| crystal | case | theory | remark | result |
|---|---|---|---|---|
| hydroxylated monoclinic HfO$_2$(001) surface (7.6 bridging OH/nm²) | C atom (bonded to O and 2 C, and to O of the surface) of intact adsorbed hexafluoroacetylacetone (enol), surface coverage 0.95 nm⁻² | r²SCAN on r²SCAN+rVV10 geometries | at best metastable, as a reacted form is lower | Bader charge of C (ground state) 1.12 e; Bader charge of C (with the core hole, counting its charge) 0.00 e; adsorbate's gain of Bader electrons with the core hole (which overstates the charge transfer) 0.61 |
| hydroxylated α-Al$_2$O$_3$(0001) surface with 15.3 bridging OH groups per nm² | C atom (in a molecule with no bond to the surface; bonded to 2 H and 2 C; one of 2 alike) of intact adsorbed 3-hexyne, surface coverage 0.73 nm⁻² | r²SCAN on r²SCAN+rVV10 geometries | - | Bader charge of C (ground state) 0.13 e; Bader charge of C (with the core hole, counting its charge) -1.08 e; adsorbate's gain of Bader electrons with the core hole (which overstates the charge transfer) 0.06; range of the initial-state C 1s shifts over the like atoms (highest less lowest) 0.07 eV |
| adsorbate-free Ru(0001) | C atom (bonded to H, 2 C and Mo; C-C 1.39 to 1.42 Å, C-Mo 2.40 Å; one of 5 alike) of intact adsorbed Mo(C6H6)2, surface coverage 0.99 nm⁻² | r²SCAN on r²SCAN+rVV10 geometries | partly dissociated, with a bond stretched by over 18%; at best metastable, as a reacted form is lower | Bader charge of C (ground state) -0.09 e; range of the initial-state C 1s shifts over the like atoms (highest less lowest) 0.28 eV |
| hydroxylated w-ZnO(0001) with a bridging OH coverage of 5.6 nm⁻² | C atom (bonded to 3 H and C; C-C 1.50 Å) of intact adsorbed acetylacetone (enol), surface coverage 0.92 nm⁻² | r²SCAN on r²SCAN+rVV10 geometries | the slab has an unscreened polarization field; at best metastable, as a reacted form is lower; a bond of the surface opens | Bader charge of C (ground state) -0.03 e; Bader charge of C (with the core hole, counting its charge) -1.15 e; adsorbate's gain of Bader electrons with the core hole (which overstates the charge transfer) 0.19 |
| hydroxylated hexagonal La2O3(0001), with 10.0 OH per nm² | C atom (bonded to O and 2 C) of intact adsorbed hexafluoroacetylacetone (enol), coverage 0.83 per nm² | r²SCAN on r²SCAN+rVV10 geometries | one of several forms of this termination; the surface is metastable, as it has a lower form; a bond of the surface opens; a little less sure, as it converged slowly | Bader charge of C (with the core hole, counting its charge) -0.44 e; adsorbate's gain of Bader electrons with the core hole (which overstates the charge transfer) 0.19 |
| bare β-Si3N4(0001) | C atom (bonded to 3 H and C; C-C 1.52 Å) of intact adsorbed GaEt3, coverage 0.67 per nm² | r²SCAN on r²SCAN+rVV10 geometries | the surface is metastable, as it has a lower form; partly dissociated, with a bond stretched by over 18%; at best metastable, as a reacted form is lower | Bader charge of C (ground state) 0.02 e; Bader charge of C (with the core hole, counting its charge) -1.07 e; adsorbate's gain of Bader electrons with the core hole (which overstates the charge transfer) 0.20 |
| hydroxylated monoclinic ZrO$_2$(-111) surface (4.5 bridging OH/nm²) | C atom (in C6H16HfN2; bonded to 3 H and C; one of 2 alike) of the adsorbed product of the step O-H* + O-Hf(NEtMe)3* → (O)2Hf(NEtMe)2* + HNEtMe (earlier: Hf(NEtMe)4 binds at O-H and loses NEtMe as HNEtMe), surface coverage 0.75 nm⁻² | r²SCAN on r²SCAN+rVV10 geometries | the product may have lower forms | Bader charge of C (ground state) 0.01 e; Bader charge of C (with the core hole, counting its charge) -1.09 e; adsorbate's gain of Bader electrons with the core hole (which overstates the charge transfer) 0.14; range of the initial-state C 1s shifts over the like atoms (highest less lowest) 0.14 eV |
| bare, distorted (100) surface of cubic TaN | C atom (bonded to H, 2 C and Ru; one of 6 alike) of intact adsorbed Ru(EtCp)2, surface coverage 0.65 nm⁻² | r²SCAN on r²SCAN+rVV10 geometries | the thin slab distorts; the surface is metastable, as it has a lower form; a lower magnetic state wasn't used; partly dissociated, with a bond stretched by over 18%; a bond of the surface opens | Bader charge of C (ground state) 0.00 e; range of the initial-state C 1s shifts over the like atoms (highest less lowest) 0.74 eV |
| α-cristobalite SiO$_2$(101) slab with single (Q3) silanols at a coverage of 4.9 nm⁻² | C atom (in CH2In; bonded to 2 H and In) of the adsorbed product of the step O-InMe2* → O-In(CH2)* + CH4 (earlier: InMe3 binds at O-H and loses Me as CH4), surface coverage 0.61 nm⁻² | r²SCAN on r²SCAN+rVV10 geometries | the product may have lower forms | Bader charge of C (ground state) -0.53 e; Bader charge of C (with the core hole, counting its charge) -1.12 e; adsorbate's gain of Bader electrons with the core hole (which overstates the charge transfer) 0.24 |
| bare TiN (100) substrate | C atom (in C2H6Ga; bonded to 3 H and Ga; one of 2 alike) of the adsorbed product of the step GaMe3 → GaMe2* + Me*, surface coverage 0.86 nm⁻² | r²SCAN on r²SCAN+rVV10 geometries | the program warned about the relaxation's electronic state; the product may have lower forms | Bader charge of C (ground state) -0.48 e; Bader charge of C (with the core hole, counting its charge) -1.21 e; adsorbate's gain of Bader electrons with the core hole (which overstates the charge transfer) 0.60; range of the initial-state C 1s shifts over the like atoms (highest less lowest) 0.07 eV |
| Mo(110)-(2×1)-O (θ = 1/2, 3-fold hollow sites) | C atom (in C8H21N2Si; bonded to N and 3 C; one of 2 alike) of reacted SiH2(NHtBu)2 (split into C8H21N2Si (on O) and H (on Mo)), surface coverage 0.55 nm⁻² | r²SCAN on r²SCAN+rVV10 geometries | other products may be lower | Bader charge of C (ground state) 0.41 e; Bader charge of C (with the core hole, counting its charge) -0.68 e; adsorbate's gain of Bader electrons with the core hole (which overstates the charge transfer) 0.21; range of the initial-state C 1s shifts over the like atoms (highest less lowest) 0.15 eV |
| Si(100)(2×1) with 0.5 ML OH and 0.5 ML H paired on each dimer, with OH confined to one side of the row | C atom (in a molecule with no bond to the surface; bonded to 3 H and N; one of 3 alike) of intact adsorbed NMe3, surface coverage 0.85 nm⁻² | r²SCAN on r²SCAN+rVV10 geometries | the surface is metastable, as it has a lower form | Bader charge of C (ground state) 0.30 e; Bader charge of C (with the core hole, counting its charge) -0.81 e; adsorbate's gain of Bader electrons with the core hole (which overstates the charge transfer) 0.08; range of the initial-state C 1s shifts over the like atoms (highest less lowest) 0.32 eV |